formula	symmetry	case	functional	remark	result
monoclinic hafnium dioxide	-	La_Hf-V_O associate, in its lowest form at each charge	HSE06	not checked against measurements	charge-state -1 relaxation volume, Fermi level pinned to the valence band edge 9.5 Å^3; relaxation volume in charge state -1 with the Fermi level at the conduction band minimum 9.4 Å^3; linear strain dependence of the formation energy under in-plane biaxial tension on (001), defect charge -1, Fermi level pinned at the valence band edge -202 meV/%; strain derivative of the defect formation energy under uniaxial tension along [100], charge state -1, Fermi level at the VBM -86 meV/%
Ta	P42/mnm	He migration by the interstitial mechanism, at the highest saddle for diffusion in three dimensions, He next to 3 Ta	r2SCAN	rough, from a coarse k-mesh	defect relaxation volume 6.6 Å^3
4H-carborundum	-	B_C-Ga_Si associate, in its lowest form at each charge	DD-r2SCAN	not checked against measurements	charge-state -1 relaxation volume, Fermi level pinned to the valence band edge 9.1 Å^3; relaxation volume in charge state -1 with the Fermi level at the conduction band minimum 8.6 Å^3; linear strain dependence of the formation energy under in-plane biaxial tension on (001), defect charge -1, Fermi level pinned at the valence band edge -179 meV/%; rate of change of the formation energy with uniaxial-stress tensile strain along [100], q = -1, Fermi energy at the valence band edge, lowest value over orientations -116 meV/%; strain coefficient of the formation energy (tension positive) for uniaxial loading along [100] with free lateral relaxation, most positive over orientations, charge -1, Fermi level at E_V -49 meV/%
Ti2N	P42/mnm	Ar migration by the interstitial mechanism, at the highest saddle for diffusion along [001], Ar next to 8 Ti and 4 N	r2SCAN	rough, from a coarse k-mesh	defect relaxation volume 12.9 Å^3
zinc blende aluminium arsenide	-	Ca_i, in the lowest form on its migration path	PBEsol	not checked against measurements	charge-state +2 relaxation volume, Fermi level pinned to the valence band edge 22.1 Å^3; relaxation volume in charge state +2 with the Fermi level at the conduction band minimum 14.6 Å^3
rutile SnO2	P42/mnm, tetragonal	rhenium on the tin site, in its lowest form at each charge	DD-r2SCAN	not checked against measurements	charge-state +2 relaxation volume, Fermi level pinned to the valence band edge -4.8 Å^3; relaxation volume in charge state +2 with the Fermi level at the conduction band minimum 12.5 Å^3
hafnon (hafnium orthosilicate)	-	N_O-Ti_Hf associate, in its lowest form at each charge	r2SCAN	not checked against measurements	charge-state +1 relaxation volume, Fermi level pinned to the valence band edge -3.1 Å^3; relaxation volume in charge state +1 with the Fermi level at the conduction band minimum 0.8 Å^3; linear strain dependence of the formation energy under in-plane biaxial tension on (001), defect charge +1, Fermi level pinned at the valence band edge 117 meV/%; rate of change of the formation energy with uniaxial-stress tensile strain along [100], q = +1, Fermi energy at the valence band edge, lowest value over orientations 36 meV/%; strain coefficient of the formation energy (tension positive) for uniaxial loading along [100] with free lateral relaxation, most positive over orientations, charge +1, Fermi level at E_V 76 meV/%
cubic Sc2O3	Ia-3	interstitial La, in the lowest form on its migration path	PBEsol	a rival form or path lies close; not checked against measurements	charge-state +3 relaxation volume, Fermi level pinned to the valence band edge 19.9 Å^3; relaxation volume in charge state +3 with the Fermi level at the conduction band minimum 22.8 Å^3
rhombohedral lanthanum aluminum oxide	-	Mg_Al-H_i associate, in its lowest form at each charge	HSEsol	rough, as the host's stress is far from linear; not checked against measurements	V_rel (q = 0) 9.5 Å^3; formation energy sensitivity to equibiaxial tensile strain in the (001) plane for the defect with charge 0, ∂E_form/∂ε -229 meV/%; strain derivative of the defect formation energy for uniaxial stress along [100] (tensile strain positive), charge state 0, minimum over defect orientations -82 meV/%; strain derivative of the defect formation energy for uniaxial stress along [100] (tensile strain positive), charge state 0, maximum over defect orientations 30 meV/%
ZB indium(III) phosphide	-	Bi_In, in its lowest form at each charge	DD-r2SCAN	-	V_rel (q = 0) 15.2 Å^3; formation energy sensitivity to equibiaxial tensile strain in the (001) plane for the defect with charge 0, ∂E_form/∂ε -61 meV/%; ∂E_form/∂ε for [110] uniaxial loading with free lateral relaxation, tensile strain positive, charge 0 -30 meV/%
rock-salt TaC	Fm-3m	W on Ta's site next to a vacancy of Ta, in the lowest form on its migration path	r2SCAN	a rival form or path lies close; not checked against measurements	defect relaxation volume -3.8 Å^3
diamond-cubic Ge	Fd-3m	Sn on Ge's site next to a vacancy of Ge, in its lowest form at each charge	r2SCAN	-	charge-state -2 relaxation volume, Fermi level pinned to the valence band edge -14.2 Å^3; relaxation volume in charge state -2 with the Fermi level at the conduction band minimum -29.1 Å^3; linear strain dependence of the formation energy under in-plane biaxial tension on (001), defect charge -2, Fermi level pinned at the valence band edge 83 meV/%; rate of change of the formation energy with uniaxial-stress tensile strain along [110], q = -2, Fermi energy at the valence band edge, lowest value over orientations -32 meV/%; strain coefficient of the formation energy (tension positive) for uniaxial loading along [110] with free lateral relaxation, most positive over orientations, charge -2, Fermi level at E_V 113 meV/%
tungsten monocarbide	P-6m2, #187	B bound to the C vacancy, B next to 6 W and 2 C	r2SCAN	rough, from a coarse k-mesh	defect relaxation volume 1.8 Å^3
monoclinic zirconium oxide	-	Mg_Zr-Sc_Zr associate, in its lowest form at each charge	r2SCAN	the pair may not be bound; not checked against measurements	charge-state -3 relaxation volume, Fermi level pinned to the valence band edge 3.6 Å^3; relaxation volume in charge state -3 with the Fermi level at the conduction band minimum 3.2 Å^3; linear strain dependence of the formation energy under in-plane biaxial tension on (001), defect charge -3, Fermi level pinned at the valence band edge -83 meV/%; strain derivative of the defect formation energy under uniaxial tension along [100], charge state -3, Fermi level at the VBM -125 meV/%
bixbyite indium sesquioxide	Ia-3, #206	Mo_In-Zn_In associate, in its lowest form at each charge	r2SCAN	not checked against measurements	charge-state +1 relaxation volume, Fermi level pinned to the valence band edge -6.2 Å^3; relaxation volume in charge state +1 with the Fermi level at the conduction band minimum -0.8 Å^3
alpha-Al2O3	R-3c	Ge on Al's site next to Zr on Al's site, in its lowest form at each charge	r2SCAN	not checked against measurements	charge-state -1 relaxation volume, Fermi level pinned to the valence band edge 24.0 Å^3; relaxation volume in charge state -1 with the Fermi level at the conduction band minimum 16.1 Å^3
zircon (ZrSiO4)	-	La_Zr-Y_Zr associate, in its lowest form at each charge	DD-r2SCAN	not checked against measurements	charge-state +1 relaxation volume, Fermi level pinned to the valence band edge 27.4 Å^3; relaxation volume in charge state +1 with the Fermi level at the conduction band minimum 31.7 Å^3
w-aluminium nitride	-	Be_Al-C_N associate, in its lowest form at each charge	HSE06	not checked against measurements	V_rel (q = 0) 1.0 Å^3; formation energy sensitivity to equibiaxial tensile strain in the (001) plane for the defect with charge 0, ∂E_form/∂ε -39 meV/%; ∂E_form/∂ε for [100] uniaxial loading with free lateral relaxation, tensile strain positive, charge 0 -14 meV/%
TiC	Fm-3m	interstitial He, another low site, He takes a site of C and pushes that atom out, He next to 6 Ti and 4 C, host C displaced off the lattice sites, 0.43 Å from the nearest ideal C site	r2SCAN	rough, from a coarse k-mesh	defect relaxation volume 9.2 Å^3
cubic gallium(III) arsenide	-	Fe_Ga, in its lowest form at each charge	DD-r2SCAN	-	V_rel (q = 0) -0.2 Å^3; formation energy sensitivity to equibiaxial tensile strain in the (001) plane for the defect with charge 0, ∂E_form/∂ε 1 meV/%; ∂E_form/∂ε for [110] uniaxial loading with free lateral relaxation, tensile strain positive, charge 0 1 meV/%
beta-gallia	C2/m, #12	Zn_Ga-Zr_Ga associate, in its lowest form at each charge	r2SCAN	not checked against measurements	V_rel (q = 0) 12.0 Å^3; formation energy sensitivity to equibiaxial tensile strain in the (001) plane for the defect with charge 0, ∂E_form/∂ε -182 meV/%; ∂E_form/∂ε for [100] uniaxial loading with free lateral relaxation, tensile strain positive, charge 0 -42 meV/%
niobium trialuminide	I4/mmm, #139	S bound to the Al vacancy, the lowest of the inequivalent Al sites, S next to 4 Nb and 8 Al	r2SCAN	rough, from a coarse k-mesh	defect relaxation volume -1.3 Å^3
alpha-quartz SiO2	P3221	C on Si's site next to Ge on Si's site, in its lowest form at each charge	r2SCAN	not checked against measurements	V_rel (q = 0) -24.8 Å^3; formation energy sensitivity to equibiaxial tensile strain in the (001) plane for the defect with charge 0, ∂E_form/∂ε 99 meV/%; strain derivative of the defect formation energy for uniaxial stress along [100] (tensile strain positive), charge state 0, minimum over defect orientations 7 meV/%; strain derivative of the defect formation energy for uniaxial stress along [100] (tensile strain positive), charge state 0, maximum over defect orientations 65 meV/%
MgO	Fm-3m	F on O's site next to Sc on Mg's site, in its lowest form at each charge	r2SCAN	not checked against measurements	charge-state +1 relaxation volume, Fermi level pinned to the valence band edge 8.2 Å^3; relaxation volume in charge state +1 with the Fermi level at the conduction band minimum 18.0 Å^3
hexagonal gallium(III) nitride	-	Si_Ga-N_i associate, in its lowest form at each charge	DD-r2SCAN	the pair may not be bound; not checked against measurements	charge-state +2 relaxation volume, Fermi level pinned to the valence band edge 8.9 Å^3; relaxation volume in charge state +2 with the Fermi level at the conduction band minimum 20.9 Å^3; linear strain dependence of the formation energy under in-plane biaxial tension on (001), defect charge +2, Fermi level pinned at the valence band edge -187 meV/%; rate of change of the formation energy with uniaxial-stress tensile strain along [100], q = +2, Fermi energy at the valence band edge, lowest value over orientations -79 meV/%; strain coefficient of the formation energy (tension positive) for uniaxial loading along [100] with free lateral relaxation, most positive over orientations, charge +2, Fermi level at E_V -31 meV/%
scandium trialuminide	Pm-3m, #221	C_i-V_Al associate	r2SCAN	-	relaxation volume in a 216-site supercell 7.0 Å^3; shortest defect–Al distance 1.97 angstrom; offset of the C atom from the centre of the vacant lattice site 2.14 angstrom; Bader charge of the C defect atom -2.86 e
niobium metal	Im-3m, #229	F_i migration, at the highest saddle for diffusion in three dimensions, F next to 4 Nb	r2SCAN	rough, from a coarse k-mesh	defect relaxation volume 12.5 Å^3
TaSi2	P6222	N trapped at a vacancy of Ta, N next to 4 Si	r2SCAN	rough, from a coarse k-mesh	defect relaxation volume -0.7 Å^3
cubic boron nitride	-	S_N-S_N associate, in its lowest form at each charge	r2SCAN	the pair may not be bound; not checked against measurements	charge-state +2 relaxation volume, Fermi level pinned to the valence band edge 19.2 Å^3; relaxation volume in charge state +2 with the Fermi level at the conduction band minimum 20.3 Å^3; (dE_f/dε_∥)_min over orientations, (001) biaxial strain, tension positive, q = +2, E_F = E_VBM -741 meV/%; maximum dE_f/dε over defect orientations for biaxial tensile strain in the (001) plane, q = +2, E_F at the VBM -732 meV/%; rate of change of the formation energy with uniaxial-stress tensile strain along [110], q = +2, Fermi energy at the valence band edge, lowest value over orientations -383 meV/%; strain coefficient of the formation energy (tension positive) for uniaxial loading along [110] with free lateral relaxation, most positive over orientations, charge +2, Fermi level at E_V -354 meV/%
c-elemental silicon	-	Se_Si-Se_Si associate, in its lowest form at each charge	HSE06	-	charge-state +1 relaxation volume, Fermi level pinned to the valence band edge 10.3 Å^3; relaxation volume in charge state +1 with the Fermi level at the conduction band minimum 7.4 Å^3; linear strain dependence of the formation energy under in-plane biaxial tension on (001), defect charge +1, Fermi level pinned at the valence band edge -79 meV/%; rate of change of the formation energy with uniaxial-stress tensile strain along [110], q = +1, Fermi energy at the valence band edge, lowest value over orientations -74 meV/%; strain coefficient of the formation energy (tension positive) for uniaxial loading along [110] with free lateral relaxation, most positive over orientations, charge +1, Fermi level at E_V 0 meV/%
A-lanthanum(III) oxide	-	Hf_La-N_O associate, in its lowest form at each charge	DD-r2SCAN	not checked against measurements	V_rel (q = 0) -2.9 Å^3; formation energy sensitivity to equibiaxial tensile strain in the (001) plane for the defect with charge 0, ∂E_form/∂ε 94 meV/%; ∂E_form/∂ε for [100] uniaxial loading with free lateral relaxation, tensile strain positive, charge 0 18 meV/%
tantalum mononitride	P-62m, #189	C_i, another low site, C takes a site of N and pushes that atom out, C next to 5 Ta, host N displaced off the lattice sites, 0.02 Å from the nearest ideal N site, displaced host atom 3.7 Å away	r2SCAN	rough, from a coarse k-mesh	defect relaxation volume 7.6 Å^3